Calculated properties

r2SCAN+rVV10 run on triclinic CuSb₆O₈(SO₄)₂ [P-1, No. 2], (01-1)-oriented surface, O-terminated, with OS beneath finished: offset of occupied surface levels above the VB edge = 0.10 eV, tensile surface stress τ averaged over in-plane directions = 0.9 N/m
r2SCAN with HSE06 band edges run on monoclinic Zn₂Si₂As₃P [C2, No. 5], cobalt-on-zinc substitution (Co_Zn) finished: N_unpaired (q = 0) = 3, N_unpaired (q = -1) = 2
r²SCAN run on orthorhombic Rh₈Zn₅B₄ [Cmmm, No. 65], (010)-oriented surface, terminated by a half layer of Zn, with 2 Rh beneath finished: tensile surface stress τ averaged over in-plane directions = 1.7 N/m
r²SCAN run on PbSb2O6-type strontium metaantimonate [P-31m, No. 162], neutral vacant oxygen site (Va_O), μ_O at the O-rich limit finished: formation energy without structural relaxation = 4.37 eV, variation of the total magnetic moment = 0.0 μ_B
HSE06 run on tetragonal Mg₂SnSiAs₄ [I-4, No. 82], tin-on-magnesium antisite defect (Sn_Mg), 2a site at (0, 0, 0) finished: trap level Et − Ev (2+/+) = 1.33 eV, trap depth Ec − Et (2+/+) = 0.56 eV, trap level Et − Ev (+/0) = 1.40 eV, trap depth Ec − Et (+/0) = 0.49 eV
r²SCAN run on L12 Ni₃Pt, neutral vacant platinum site (Va_Pt), μ_Pt at the Pt-rich limit finished: formation energy = 1.99 eV
r²SCAN run on SrAu2Si2 [I4/mmm], (103) surface, ending in Au over Si finished: out-of-plane displacement of outer gold atoms (positive away from the slab centre) = -0.32 angstrom
r2SCAN+rVV10 run on CuₓAg₁₋ₓAlTe₂ (x = 0.25) [I-42d, No. 122], random alloy finished: volume = 29.4 Å3/atom
r²SCAN run on BeₓZn₁₋ₓSiN₂ (x = 0.375) [Pna2₁, No. 33], random alloy finished: mean Be–N NN distance = 1.84 angstrom, mean Zn–N NN distance = 2.01 angstrom
r²SCAN run on monoclinic Ca₂NiPtO₆ [C2/m, No. 12], (001)-oriented surface, terminated by a half layer of Ni, with O beneath finished: tensile surface stress τ averaged over in-plane directions = -1.0 N/m
r²SCAN run on cubic lithium oxide [Fm-3m, No. 225], (111)-oriented surface, Li-terminated, with O beneath, from the bulk band edges finished: electron affinity = -1.65 eV
HSE06 run on InGaZnO4 [P2/m], F on O's site next to F on O's site, an ordered alloy finished: μ_spin(q = +2) = 0 μ_B